First-principles data

PBEsol gives the AuAgIn (110) surface (#216) (4.5 Å thick layer) a workfunction of 4.53 eV. PBE gives GaAl₂Sb₂As (#44) an E_form of -0.23 eV atom⁻¹. PBEsol gives a substitutional Bi impurity at the Te site in wurtzite beryllium telluride (x_Bi = 5.56%) a lattice constant a of 3.945 Å, a c-axis lattice parameter of 6.560 Å, a mean distance between the dopant and its 4 nearest neighbours of 2.474 Å and a volumetric strain based on volume per atom of 0.161 %. PET-OMAD-S (machine-learned potential) predicts that PdAuSn₈ (#21) has a bulk modulus B0 of 61 GPa. PBE gives the gamma-lithium iron(III) oxide (001) surface (#141) (4.2 Å thick layer) (remark: not the ground state) a workfunction of 4.85 eV. PET-OMAD-S (machine-learned potential) predicts that the Cu₂NI (100) surface (#5) (4.7 Å thick layer) has a γ_surf of 0.50 J/m². PET-OMAD-S (machine-learned potential) gives rock-salt HfN (Fm-3m) a highest Γ-point phonon frequency of the simulation cell of 518.1 cm^-1. PBE gives CsKSnCl₆ (#216) an E_form of -1.54 eV atom⁻¹. r²SCAN gives the (111) facet of Al (aluminum) (13.8 Å thick layer) an average DOS within approximately ±0.2 eV of the Fermi level of 0.417 states/eV per atom. PBEsol predicts that TiVO₄ (#113) has a min. optical phonon freq. at Γ (imag. as negative) of 62.11 cm^-1. PBE predicts that a neutral vacancy on the C sublattice (site 1 of 6) in SnSiC₂ (#156) (36-atom supercell) (remark: doubtful: the moment doesn't fit the electron count, so bands are partly filled on this k-mesh) has a net spin magnetic moment per cell of 1.689 μB and a highest spin magnetic moment among all atomic sites of 0.478 μB. PBE gives TiMo₅ (#10) (remark: doubtful: it includes the strain energy of another functional's geometry) an E_form of -0.08 eV atom⁻¹. PBEsol predicts that a substitutional Ga impurity at the Cd site in MgCdSTe (#160) (sublattice concentration 1/7) has a lattice constant a of 4.318 Å, a c-axis lattice parameter of 21.03 Å, a mean distance between the dopant and its 4 nearest neighbours of 2.515 Å and a volumetric strain based on volume per atom of -0.163 %. PBEsol predicts that the SnGeO₄ (010) surface (#14) (7.0 Å thick layer) has an electron affinity of 6.41 eV. PBEsol predicts that the CsCl-type PdAl (110) surface (4.4 Å thick layer) has a workfunction of 4.89 eV. PBE predicts that the InAlNSb (112̄0) surface (#160) (5.9 Å thick layer) (remark: doubtful) has an average DOS within approximately ±0.2 eV of the Fermi level of 0.155 states/eV per atom.